Computed values

HSE06 on r2SCAN+rVV10 geometries run on halite-type Al0.83Sc0.17N with yttrium replacing 4.17% of the host cations, stress-free, one quasi-random Al38Sc8Y2N48 cell (remark: this method missed its lab check) finished: computed band-gap energy (counting any defect levels) = 3.00 eV
HSE run on (Ca, Ti)-codoped w-Al0.67Sc0.33N with Ca on 2.08% and Ti on 2.08% of cation sites, stress-free, one quasi-random Al30Sc16TiCaN48 cell (remark: this method missed its lab check) finished: computed band-gap energy (counting any defect levels) = 4.36 eV